DFT results

short-circuited SrVO3/KNbO3/SrVO3 (001) capacitor with a tetragonal P4mm film and VO2-terminated electrodes, 17 cation planes thick, ending in KO, cubic perovskite SrVO3 strained to fit the film, abrupt single-domain model, planes counted from the interface that the polarization points away from by r2SCAN+rVV10 (remark: not checked against measurements) -> out-of-plane polar cation–anion displacement in cation layer 7 0.10 angstrom, out-of-plane polar cation–anion displacement in cation layer 8 0.15 angstrom, out-of-plane polar cation–anion displacement in cation layer 9 0.10 angstrom, out-of-plane polar cation–anion displacement in cation layer 10 0.15 angstrom, out-of-plane polar cation–anion displacement in cation layer 11 0.09 angstrom, out-of-plane polar cation–anion displacement in cation layer 12 0.15 angstrom
cubic AlNi (Pm-3m), Ta solute, element-rich limits at μi = μi(pure element) or where a vacancy formation energy reaches zero, other compounds neglected by RPBE on r2SCAN geometries (remark: the same calculation in r2SCAN missed its lab check; this route is in doubt) -> activation energy for Ni-vacancy-mediated diffusion at equilibrium under Ni-rich conditions, referenced to the most stable site 6.04 eV, Q (V_Al mechanism, equilibrium, Ni-rich, from the most stable site) 2.41 eV, Q (V_Ni mechanism, equilibrium, Al-rich, from the most stable site) 2.92 eV, activation energy for Al-vacancy-mediated diffusion at equilibrium under Al-rich conditions, referenced to the most stable site 3.45 eV